Simulation summary

Sc2AsSe (space group P6_3/mmc), Va_{Sc}⁰, Sc-rich by DFT (r2SCAN) → unrelaxed formation energy 2.64 eV, change of net moment 0.0 μB